First-principles data

DFT-r2SCAN run on Si: silicon with 3 As added and 2 Si removed, in charge state +2, structure e81804 finished: energy relative to the starting structure = -0.49 eV